Calculated properties

SCAN predicts that CV2 [P-3m1] (-2% biaxial strain in the (11-20) plane) has an avg. Fermi velocity v<sub>F</sub> of 2.389 10⁵ m/s.
DFT (r2SCAN) predicts that ZnBi2 [P-3m1] (+3.6% shear strain between [1-100] and [0001]) has an avg. Fermi velocity v<sub>F</sub> of 7.577 10⁵ m/s and a shear stress component of 0.348 GPa.
DFT (LDA) gives AsIn<sub>2</sub>N [R3m] (remark: doubtful) an avg. Fermi velocity v<sub>F</sub> of 3.591 10⁵ m/s.
DFT-PBEsol gives Eu2PBr [R-3m] an avg. Fermi velocity v<sub>F</sub> of 0.486 10⁵ m/s, an electron spin polarization in an energy window around E<sub>F</sub> of 95.21 % and a largest on-site spin moment of 6.561 μ_B.
r2SCAN+rVV10+SOC gives GaNi<sub>3</sub> [I4/mmm] ([110] axis strained uniaxially by -1.5%) an avg. Fermi velocity v<sub>F</sub> of 1.841 10⁵ m/s.
DFT (r2SCAN) gives In2PSb [P-4m2] (at 1.5 GPa) an avg. Fermi velocity v<sub>F</sub> of 10.36 10⁵ m/s.
DFT (LDA) gives UAl3 [Pm-3m] (+1.5% uniaxial strain along [001]) (remark: not the ground state; doubtful) an avg. Fermi velocity v<sub>F</sub> of 1.901 10⁵ m/s.
DFT-PBEsol predicts that HfInPd<sub>2</sub> [P4/mmm] (remark: doubtful) has an avg. Fermi velocity v<sub>F</sub> of 5.254 10⁵ m/s.
rSCAN gives B2 cobalt monosilicide ([001] axis strained uniaxially by +1.6%) an avg. Fermi velocity v<sub>F</sub> of 2.747 10⁵ m/s, an electron spin polarization in an energy window around E<sub>F</sub> of -61.54 % and a largest on-site spin moment of 0.923 μ_B.
SOGGA predicts that HfPt<sub>2</sub>Y [P4/mmm] has an avg. Fermi velocity v<sub>F</sub> of 4.637 10⁵ m/s, a G<sub>Hill</sub> of 39.91 GPa, a Hill-averaged Young's modulus of 109.7 GPa, a single-crystal elastic constant C11 of 188.1 GPa, a single-crystal elastic constant C12 of 124.2 GPa and a single-crystal elastic constant C13 of 121.8 GPa.
AM05 gives Pd<sub>3</sub>V [Pm-3m] (+1% (001) biaxial strain) (remark: doubtful) an avg. Fermi velocity v<sub>F</sub> of 2.087 10⁵ m/s.
AM05 gives HgTe [P63/mmc] (at 4 GPa) an avg. Fermi velocity v<sub>F</sub> of 3.877 10⁵ m/s.
DFT-PBEsol gives SnSb3 [I4/mmm] (remark: doubtful) an avg. Fermi velocity v<sub>F</sub> of 8.958 10⁵ m/s.
optB86b-vdW predicts that PdSc<sub>2</sub>Zr [P4/mmm] (-0.5% (001) biaxial strain) has an avg. Fermi velocity v<sub>F</sub> of 2.905 10⁵ m/s.
rMS-RPBEl gives omega-phase titanium ([0001] axis strained uniaxially by +1%) an avg. Fermi velocity v<sub>F</sub> of 2.158 10⁵ m/s, a strain energy E<sub>s</sub> of 1.100 meV atom⁻¹ and an applied uniaxial stress (σ > 0 for tension) of 2.513 GPa.
v2-sregTM predicts that neptunium [P4/nmm] (remark: doubtful) has an avg. Fermi velocity v<sub>F</sub> of 2.186 10⁵ m/s.